Simulation summary

Within r2SCAN+rVV10, Ni3Ge (110) deposited on In2O3 (110) (remark: this method failed a lab check: work of separation) is found to have a W_sep of 2.73 J/m².

MoSi2 (101) deposited on MnSb (10-11) was studied in r2SCAN+rVV10, where its W_sep equals 2.14 J/m², its shortest distance across the interface equals 2.42 Å and its work function of the film minus that of the substrate equals 1.59 eV.

Within r2SCAN+rVV10, cubic La (100) deposited on AlP (110) (remark: this method failed a lab check: work of separation) is found to have a W_sep of 1.98 J/m².

Within r2SCAN+rVV10, NaBr (100) deposited on BaSe (100) is found to have a W_sep of 0.260 J/m², a shortest distance across the interface of 3.00 Å and a potential step due to the interface dipole of -0.0842 eV.

YH2 (111) deposited on Bi2Te3 (0001) was studied in r2SCAN+rVV10 (remark: this method failed a lab check: work of separation), where its W_sep equals 1.02 J/m².

R3m ZrCl2(0001) on P63mc ZnO(11-20), fit 3 was studied in r2SCAN+rVV10, where its W_sep equals 0.312 J/m², its shortest distance across the interface equals 3.05 Å and its potential step due to the interface dipole equals -0.329 eV.

Within r2SCAN+rVV10, I41/a CaWO4(101) on R-3m Ba3Nb2O8(01-12) is found to have a W_sep of 1.03 J/m², a shortest distance across the interface of 2.20 Å and a potential step due to the interface dipole of 0.112 eV.

Within r2SCAN+rVV10, P-4m2 InGaP2(100) [zincblende (110)] on F-43m GaP(110) is found to have a W_sep of 2.02 J/m², a shortest distance across the interface of 2.33 Å and a potential step due to the interface dipole of 0.123 eV.

Within r2SCAN+rVV10, SrP (10-10) deposited on Ba2SnO4 (001) is found to have a W_sep of 0.707 J/m², a shortest distance across the interface of 2.50 Å and a potential step due to the interface dipole of 1.39 eV.

Within r2SCAN+rVV10, R-3m LaCuO2(01-12) on Fm-3m BaO(100) is found to have a W_sep of 0.853 J/m², a shortest distance across the interface of 2.55 Å and a potential step due to the interface dipole of 1.59 eV.

SnS2 (0001) deposited on PtS (110) was studied in r2SCAN+rVV10, where its W_sep equals 0.438 J/m², its shortest distance across the interface equals 2.34 Å and its potential step due to the interface dipole equals -0.802 eV.

Within r2SCAN+rVV10, AlSb (110) deposited on CuGaS2 (110) is found to have a W_sep of 0.606 J/m², a shortest distance across the interface of 2.29 Å and a potential step due to the interface dipole of -0.451 eV.

ZrSi2 (010) deposited on As2Te3 (201) was studied in r2SCAN+rVV10 (remark: this method failed a lab check: work of separation), where its W_sep equals 2.36 J/m².

Within r2SCAN+rVV10, Ba2SnO4 (001) deposited on TeO2 (101) is found to have a W_sep of 0.820 J/m², a shortest distance across the interface of 1.93 Å and a potential step due to the interface dipole of -2.23 eV.

ZnSe (111)A deposited on La3TaO7 (110) was studied in r2SCAN+rVV10, where its W_sep equals 1.23 J/m², its shortest distance across the interface equals 1.92 Å and its potential step due to the interface dipole equals 2.30 eV.

an Ir (111)/LiNbO3 (11−20) stack was studied in r2SCAN+rVV10 (remark: this method failed a lab check: a work of adhesion's change between two substrates), where its W_sep equals 1.34 J/m², its metal–substrate work of adhesion Wa (not exceeding 2σ_metal) equals 1.34 J/m² and its Young–Dupré contact angle equals 123 °.

Within r2SCAN+rVV10, P-1 Ca2V2O7(101) on R-3c Al2O3(01-12), fit 2 is found to have a W_sep of 1.06 J/m², a shortest distance across the interface of 1.86 Å and a potential step due to the interface dipole of -1.15 eV.

Within r2SCAN+rVV10, MnAs (10-10) deposited on fcc Co (100) is found to have a W_sep of 2.36 J/m², a shortest distance across the interface of 2.22 Å and a work function of the film minus that of the substrate of 0.473 eV.

CdF2 (111) deposited on TiS2 (0001), coincidence cell 2 was studied in r2SCAN+rVV10, where its W_sep equals 0.322 J/m², its shortest distance across the interface equals 2.77 Å and its potential step due to the interface dipole equals 0.182 eV.

Ag (111) deposited on CaP (10-10) was studied in r2SCAN+rVV10 (remark: this method failed a lab check: work of separation), where its W_sep equals 1.51 J/m².

a Ta (110)/LaAlO3 (11−20) stack was studied in r2SCAN+rVV10 (remark: this method failed a lab check: a work of adhesion's change between two substrates), where its W_sep equals 2.05 J/m², its metal–substrate work of adhesion Wa (not exceeding 2σ_metal) equals 2.05 J/m² and its Young–Dupré contact angle equals 106 °.

Mo2N (001) deposited on BeS (100) was studied in r2SCAN+rVV10 (remark: this method failed a lab check: work of separation), where its W_sep equals 1.77 J/m².

cubic ZnS (110) deposited on RuAs2 (001), coincidence cell 2 was studied in r2SCAN+rVV10, where its W_sep equals 1.01 J/m², its shortest distance across the interface equals 2.31 Å and its potential step due to the interface dipole equals 0.409 eV.

Within r2SCAN+rVV10, InGaAs2 (112) [zincblende (110)] deposited on ZnGa2O4 (110) is found to have a W_sep of 1.21 J/m², a shortest distance across the interface of 1.95 Å and a potential step due to the interface dipole of -0.426 eV.

NbPd3 (112) deposited on LaFeO3 (110) was studied in r2SCAN+rVV10 (remark: this method failed a lab check: work of separation), where its W_sep equals 2.08 J/m².

HfS3 (001) deposited on Al4CO4 (110) was studied in r2SCAN+rVV10, where its W_sep equals 0.231 J/m², its shortest distance across the interface equals 2.60 Å and its potential step due to the interface dipole equals -0.847 eV.

RhSi (100) deposited on PtAl (100) was studied in r2SCAN+rVV10, where its W_sep equals 3.69 J/m², its shortest distance across the interface equals 2.45 Å and its work function of the film minus that of the substrate equals 0.0864 eV.

Within r2SCAN+rVV10, I4/mmm XeF2(101) on R-3m Ba3Nb2O8(01-12) is found to have a W_sep of 0.321 J/m², a shortest distance across the interface of 2.75 Å and a potential step due to the interface dipole of 0.193 eV.

C2/c Y2SiO5(11-1) on Pnma BaSi2O5(100) was studied in r2SCAN+rVV10, where its W_sep equals 0.972 J/m², its shortest distance across the interface equals 2.35 Å and its potential step due to the interface dipole equals 1.82 eV.

Within r2SCAN+rVV10, an Ir (001)/BaF2 (111) stack (remark: this method failed a lab check: a work of adhesion's change between two substrates) is found to have a W_sep of 0.700 J/m², a metal–substrate work of adhesion Wa (not exceeding 2σ_metal) of 0.700 J/m² and a Young–Dupré contact angle of 143 °.

Sm2O2Se (01-11) deposited on GaAs (110) was studied in r2SCAN+rVV10, where its W_sep equals 0.710 J/m², its shortest distance across the interface equals 2.00 Å and its potential step due to the interface dipole equals -1.16 eV.

GdSb (100) deposited on HgCdTe2 (001) [zincblende (100)] was studied in r2SCAN+rVV10 (remark: this method failed a lab check: work of separation), where its W_sep equals 0.854 J/m².